Simulation summary

AlGaP₂ (P3m1), (112̄0)-oriented surface, 7.7 Å film by PBEsol -> surface energy γ 0.83 J/m²